First-principles data

Within PBEsol+U, on the structure from r2SCAN+rVV10, of the electrons alone, at long wavelengths, LiVS2 (lithium vanadium disulfide) (P63/mmc) is found to have an index of refraction (n) of 4.184 and a double refraction of 1.997. HBO2 (metaboric acid) (C2) was studied in r²SCAN, where its D_calc equals 2.62 g/cm3 and its cohesive energy equals 5.51 eV/atom. When HBO2 (I, cubic, P-43n) is measured, the density is 2.486 g/cm³. Within r2SCAN+rVV10, the (110) surface of Ag3InGa2Se6 (I-4) is found to have a γ_surf of 0.5 J m-2. Be3As2 (beryllium arsenide) (P-1) was studied in r²SCAN, where its net magnetic moment μ equals 0.0 Bohr magnetons per atom. HfLiS2 (P63/mmc) was studied in rev-vdW-DF2, where its average volume per atom equals 17 Å³/atom. Within r²SCAN, δ-lanthanum metaborate (temperature: 300) is found to have a largest eigenvalue of κ_lat (r2SCAN, phonon BTE, T = 300 K) of 6.07 W/m-K, an isotopically pure average lattice thermal conductivity at 300 K (r2SCAN, BTE) of 5.96 W/m-K, a proportion of heat-carrying phonon scattering due to four-phonon interactions in an r2SCAN BTE calculation at 300 K of 4.6 %, a phonon mean free path at 50% cumulative lattice thermal conductivity at 300 K (BTE, r2SCAN) of 18.1 nm, a lattice contribution to the thermal conductivity along a at 300 K (Boltzmann transport, r2SCAN functional) of 5.86 W/m-K and a component of the lattice thermal conductivity tensor along b at 300 K (DFT-r2SCAN, BTE) of 6.07 W/m-K. Within phonons alone in r2SCAN, at 300 K, Mg6SnO3 (P-3m1) is found to have a r2SCAN electron mean free path at 300 K of 14.7 nm. Within r²SCAN, the (100) surface of CdZnSbAs (P21/c) is found to have a γ_surf of 0.4 J m-2. Within derived from AMSET without the carriers' screening of phonons (r2SCAN's bands fitted to HSE06's, with spin-orbit coupling), and from the phonons' Boltzmann equation (r2SCAN+rVV10), Tl2CaSe2 (R-3m) (temperature: 300) is found to have an n-type zT_max at 600 K with κ_lat extrapolated from 300 K of 0.65. W2SiS6 (Aem2) was studied in r2SCAN+rVV10, where its B0 equals 33 GPa. PtRaH3 (C2/c) was studied in r2SCAN+rVV10, where its formation energy per atom equals -0.6 eV/atom. Ni6SbO8 (Fm-3m) was studied in r²SCAN, where its net magnetic moment μ equals 0.0 Bohr magnetons per atom. LiInS2 (lithium indium disulfide) (R-3m) was studied in the Wannier-Mott model (on r2SCAN's masses and permittivity), where its exciton binding energy in the hydrogenic Wannier model equals 0.102 eV and its a_exc (Wannier-Mott) equals 11.9 Å. TiAlScBeO6 (Pna21) was studied in HSE06, where its calculated Eg equals 5.3 eV. Within HSE06 with spin-orbit coupling, Ga2ZnAs2S (Imm2) (donors: 5, acceptors: 5, bias: 0.3) is found to have a calculated difference between the lowest direct and fundamental band gaps (E_dir − Eg) of 0.00 eV and an electron density-of-states effective mass on the n side of 0.13 m_e. Within r²SCAN, RhGa2ScO6 (P-1) is found to have a D_calc of 5.59 g/cm3, an energy above the lowest-energy combination of other phases of 31 meV per atom and a cohesive energy of 5.43 eV/atom. Within r²SCAN, YAP (yttrium monoaluminate) is found to have a shear modulus of elasticity of 125 GPa and a modulus of elasticity of 314 GPa. Within r²SCAN, Re8RuOs (Pm) is found to have a B0 of 387 GPa. Within r²SCAN, Fe4YLu (F-43m) is found to have a D_calc of 8.36 g/cm3, an energy above the lowest-energy combination of other phases of 56 meV per atom, a cohesive energy of 4.52 eV/atom and a DOS at EF of 1.14 per eV per atom. Within r²SCAN, the (112) face of BeTaB (C2/m) is found to have a workfunction of 4.7 eV. Within phonons alone in r2SCAN, at 300 K, LaSrSe2 (P4/mmm) (spin-orbit: if heavy) is found to have a phonon-limited electrical resistivity at 300 K (r2SCAN, including any spin-orbit correction) of 20.26 μΩ cm and a r2SCAN electron mean free path at 300 K, including any spin-orbit correction of 11.2 nm. Within r²SCAN, the (01-11) face of AlIn2F9 (P321) is found to have a γ_surf of 0.9 J m-2. Within r2SCAN+rVV10, Rb6Ag3O2 (P321) is found to have a D_calc of 4.35 g/cm3, a cohesive energy of 2.33 eV/atom and a DOS at EF of 0.219 per eV per atom. Within r²SCAN, the (001) surface of CuSbTe2 (Pnma) is found to have a VBM depth below vacuum of 5.0 eV.